Relaxed structures from a DFT study of the reaction Ru(CO)4* → Ru(CO)3* + CO* on Ru/Si-terminated CsCl-type RuSi(110) precovered with 5.1 Cl per nm²

They can include metastable forms and reference structures, such as a clean host or a free molecule. Learned potentials proposed many of the starting structures, and made any amorphous part.

A slab (Cl5Ru32Si32), relaxed in rev-vdW-DF2 with the first 32 atoms held:
69
Lattice="10.1525 0 0 -3.3842 9.5719 0 0 0 25" pbc="T T F"
Ru 0.846 1.196 6
Si 3.384 1.196 6
Ru 5.922 1.196 6
Si 8.46 1.196 6
Si 0 3.59 6
Ru 2.538 3.59 6
Si 5.076 3.59 6
Ru 7.614 3.59 6
Ru -0.846 5.982 6
Si 1.692 5.982 6
Ru 4.23 5.982 6
Si 6.768 5.982 6
Si -1.692 8.375 6
Ru 0.846 8.375 6
Si 3.384 8.375 6
Ru 5.922 8.375 6
Si 0 0 8.072
Ru 2.538 0 8.072
Si 5.076 0 8.072
Ru 7.614 0 8.072
Ru -0.846 2.393 8.072
Si 1.692 2.393 8.072
Ru 4.23 2.393 8.072
Si 6.768 2.393 8.072
Si -1.692 4.786 8.072
Ru 0.846 4.786 8.072
Si 3.384 4.786 8.072
Ru 5.922 4.786 8.072
Ru -2.538 7.179 8.072
Si 0 7.179 8.072
Ru 2.538 7.179 8.072
Si 5.076 7.179 8.072
Ru 5.925 1.199 10.016
Ru 0.847 1.193 10.079
Ru 2.541 3.593 10.132
Ru 7.638 3.613 10.056
Ru -0.827 5.971 10.091
Ru 4.228 5.987 10.129
Ru 0.834 8.341 10.05
Si -1.682 8.377 10.148
Ru 5.899 8.389 10.103
Si 3.444 1.161 10.214
Si 8.421 1.21 10.241
Si -0.007 3.588 10.156
Si 5.12 3.552 10.18
Si 1.666 6.007 10.211
Si 6.789 5.968 10.189
Si 3.343 8.417 10.181
Ru -0.813 2.421 12.124
Ru 5.934 4.686 12.144
Ru -2.505 7.228 12.108
Ru -0.864 9.53 12.117
Ru 7.502 0.013 12.157
Si 1.783 2.29 12.185
Ru 4.336 2.392 12.15
Ru 0.754 4.755 12.159
Si 8.366 4.803 12.184
Si 3.242 4.898 12.161
Si 5.223 7.13 12.201
Ru 2.526 7.29 12.152
Si 0.05 7.181 12.284
Si 6.731 9.571 12.255
Si 4.97 0.082 12.826
Si 6.885 2.343 12.848
Cl 4.217 4.203 14.115
Cl 0.834 3.215 14.199
Cl 4.153 7.761 14.156
Cl 1.306 9.504 14.93
Cl 7.091 2.541 14.951
